Computed values

Task: estimate the DFT-r2SCAN result for Zr3Mn8Zn (P3m1, No. 156).
Answer: largest spin moment within a sphere 3.34 μB

Q: What does r²SCAN+SOC give for CuNb13O33 (C2/m)?
A: The valence spin splitting is 0.00 meV, the valence spin splitting coefficient α is 0.00 eV Å, the conduction spin splitting is 0.00 meV and the conduction spin splitting coefficient α is 0.00 eV Å.

Q: What does DFT-r2SCAN give for Pt12ZnIn3 (P4/mmm)?
A: The colour CIELAB (L*) is 86, the colour CIELAB (a*) is -4, the colour CIELAB (b*) is 6 and the colour CIELAB (C*) is 7.

Task: estimate the DFT-r2SCAN result for Pd4PtIn5 (P4/mmm, No. 123).
Answer: shear modulus 31.9 GPa, Young's modulus 88.9 GPa, Poisson ratio 0.39, density 11.3 g/cm³, hydrostatic bulk modulus 139 GPa and universal anisotropy index 2.7

Task: estimate the DFT-r2SCAN result for Tm3Ni7B2 (P6_3/mmc, No. 194).
Answer: reflectance (450 nm) 53 %, reflectance (550 nm) 56 %, reflectance (633 nm) 60 % and reflectance (650 nm) 60 %

Task: estimate the DFT-r2SCAN result for Sc4MgIr2Cu (R-3m, No. 166).
Answer: permittivity at 633 nm (ε1) 2.3 and permittivity at 633 nm (ε2) 12

Q: What does DFT-r2SCAN give for PtRh2S4 (Fd-3m, No. 227)?
A: The absorption of a small sphere in water (400 to 700 nm) is 13 μm²/μm³ and the absorption of a small sphere in water (700 to 1350 nm) is 6.1 μm²/μm³.

Task: estimate the DFT-r2SCAN result for La2RuIr3Ge4 (P-4m2, No. 115).
Answer: states at Fermi level with spin-orbit coupling 0.44 per eV per atom